First-principles data

We ran r²SCAN on the (110) surface of tetragonal AgCu₃I₄ [I-42m] and found that its surface formation energy is 0.12 J m⁻².
When W2Te2SeS [P21/c] is calculated with r²SCAN+rVV10, the bulk modulus K is 46 GPa.